DFT results

SrAg2PbCl6 (space group R-3), uniaxial strain ∥ [1-100]: -1.5% / DFT-PBEsol / ΔE vs. the undeformed cell: 0.341 meV/atom / uniaxial stress σ (positive in tension): -0.259 GPa
chalcopyrite CdSnAs2 (space group I-42d), uniaxial strain ∥ [110]: +3% / PET-OMAD-S+D3(BJ) (machine-learned potential) / ΔE vs. the undeformed cell: 4.800 meV/atom / uniaxial stress σ (positive in tension): 1.864 GPa